{"compound": "a bilayer of SnSSe (Se-Sn-S from the bottom) on HfSe2 in AbC BcA stacking", "system": "sites lettered from the bottom, anions in capitals, strained to a common lattice", "method": "HSE06-D3(BJ) on r²SCAN+rVV10 geometries", "remark": "not checked against measurements; sensitive to the layer spacing, which this method didn't relax", "energy relative to AbC AbC stacking [meV per unit cell]": 21.64}
{"compound": "4H-SiC", "space_group": "P63mc", "system": "Mg on Si's site next to Mg on Si's site, in its lowest form at each charge", "method": "r²SCAN", "remark": "the spin is unsure; not checked against measurements", "relaxation volume (charge 0) [Å³]": 14.7, "slope of the formation energy with tensile biaxial strain in the (001) plane (charge 0) [meV/%]": -408, "slope of the formation energy with tensile strain under uniaxial stress along [100] (charge 0, minimum over orientations) [meV/%]": -200, "slope of the formation energy with tensile strain under uniaxial stress along [100] (charge 0, maximum over orientations) [meV/%]": -145}